Task: estimate the DFT (r2SCAN) result for NdRhSi3 (I4mm).
Answer: shear elastic modulus 63.8 GPa, E-modulus 164 GPa, negative ratio of transverse to axial strain 0.28, theoretical density 6.28 g/cc, B 126 GPa and elastic anisotropy index Aᵁ 0.03

Q: What does r²SCAN+rVV10 shifted to the HSE06 gap give for C$_{19}$H$_{18}$OS (#2)?
A: The n (λ = 589 nm, E at 45° to b) is 1.62, the n (λ = 589 nm, E at 41° to c) is 2.01 and the refractive index at 589 nm for light polarized at 43° to a is 2.32.

Task: estimate the r²SCAN shifted to the HSE06 gap result for α-europium molybdate.
Answer: index of refraction along b at a wavelength of 589 nm 2.08, n (λ = 589 nm, E at 33° to c) 2.12 and refractive index at 589 nm for light polarized at 15° to a 2.15

Task: estimate the r²SCAN+rVV10 result for Ca$_2$MgCl$_6$ (#12).
Answer: hole effective mass at 6° from [10−1] 0.79 mₑ, effective mass of holes at 24° to the ab-plane normal 4.2 mₑ and m$_h$* (∥ b) 4.2 mₑ

Task: estimate the r²SCAN+rVV10 result for KCuThSe3 (Cmcm).
Answer: E$_{hull}$ 0.0 meV atom⁻¹, cohesive energy (E$_{coh}$) 4.78 eV/atom, theoretical density 5.84 g/cc and formation energy with SOC -1.528 eV/atom

Task: estimate the DFT (r2SCAN) result for V$_5$Mo$_4$Re (#123).
Answer: mean Bader atomic volume of vanadium 10.4 Å^3, mean Bader atomic volume of molybdenum 17.6 Å^3 and mean Bader atomic volume of rhenium 19.4 Å^3

Q: What does DFT (r2SCAN) give for PbBe$_2$(BO$_3$)$_2$ (#2)?
A: The DOS effective mass m$_d$* of the conduction band is 3.0 mₑ, the conduction-band effective DOS at 300 K is 1.3e+20 cm^-3, the energy separation to the next conduction band is 1.66 eV, the effective mass of holes is 1.8 mₑ, the hole density-of-states effective mass is 2.9 mₑ and the hole effective density of states (Nv) at 300 K is 1.2e+20 cm^-3.

Task: estimate the DFT (r2SCAN) result for LaBiO$_3$ (#11).
Answer: hole effective mass at 17° from the a axis 2.5 mₑ, effective mass of holes at 17° to the ab-plane normal 3.0 mₑ and m$_h$* (∥ b) 7.8 mₑ

Task: estimate the r²SCAN+U result for Rb$_3$HgNi$_2$F$_9$ (#164).
Answer: E$_{hull}$ 2 meV atom⁻¹, theoretical density 5.49 g/cc and formation energy with SOC -2.491 eV/atom

Q: What does DFT (r2SCAN) give for Mg$_2$Pd$_2$Zn$_3$ (#12)?
A: The intensity reflection coefficient at 450 nm is 55 %, the intensity reflection coefficient at 550 nm is 58 %, the intensity reflection coefficient at 633 nm is 62 % and the intensity reflection coefficient at 650 nm is 62 %.

Task: estimate the DFT (r2SCAN) result for CoRh$_6$Ir$_5$ (#71).
Answer: Co 3d projected DOS at the Fermi level (states/eV per Co atom) 1.16, Rh 4d projected DOS at the Fermi level (states/eV per Rh atom) 0.94 and Ir 5d projected DOS at the Fermi level (states/eV per Ir atom) 1.06

Task: estimate the DFT (r2SCAN) result for hexagonal tantalum disilicide.
Answer: interband ε$_2$ averaged over 800–2500 nm 15

Task: estimate the DFT (r2SCAN) result for Sc$_3$Co$_2$ (#164).
Answer: abs. cross section per particle volume (small sphere in water, 400–700 nm) 15 μm²/μm³ and abs. cross section per particle volume (small sphere in water, 700–1350 nm) 5.7 μm²/μm³

Task: estimate the DFT (r2SCAN) result for LaTi2Al20 (Fd-3m).
Answer: E$_f$ -0.25 eV/atom

Task: estimate the r²SCAN+rVV10 shifted to the HSE06 gap result for Rb$_3$Ce$_3$PaTe$_8$ (#166).
Answer: refractive index perpendicular to the c axis at 589 nm 2.53 and c-axis refractive index at 589 nm 2.27

Q: What does r²SCAN+U+rVV10 give for Sr3LaBi4Cu2O12 (P1)?
A: The spin polarisation of the current is 0.0 %.

Task: estimate the hybrid DFT (HSE06) result for Bi5MnFe4O15 (P1).
Answer: computed E$_g$ (with SOC) 2.68 eV

Q: What does DFT (r2SCAN) give for K4TeO5 (I4)?
A: The volume is 17.9 Å3/atom.

Task: estimate the DFT (r2SCAN) result for La$_3$Zn$_9$Ga$_2$ (#71).
Answer: principal component of the electric field gradient at the gallium site 5.01 ×10²¹ V/m², Ga-site field-gradient asymmetry parameter 0.23, magnitude of e²qQ/h at the Ga site 20.7 MHz and highest Ga NQR frequency 10.5 MHz

Task: estimate the r²SCAN+U result for V$_7$Sb$_3$O$_{24}$ (#1).
Answer: E$_f$ -2.12 eV/atom

Task: estimate the DFT (r2SCAN) result for BaCaPd$_{10}$ (#47).
Answer: intensity reflection coefficient at 450 nm 56 %, intensity reflection coefficient at 550 nm 58 %, intensity reflection coefficient at 633 nm 62 % and intensity reflection coefficient at 650 nm 62 %

Q: What does DFT (r2SCAN) give for AgMg$_2$AlS$_4$ (#121)?
A: The E$_g$ (r2SCAN, no SOC) is 2.95 eV.

Task: estimate the r²SCAN+rVV10 result for Cs$_3$AuSe (#11).
Answer: volume 41.0 Å3/atom

Q: What does DFT (r2SCAN) give for Ba2CdUO6 (C2/m)?
A: The E$_{hull}$ is 0.0 meV atom⁻¹, the cohesive energy (E$_{coh}$) is 5.74 eV/atom, the theoretical density is 7.44 g/cc and the formation energy with SOC is -2.999 eV/atom.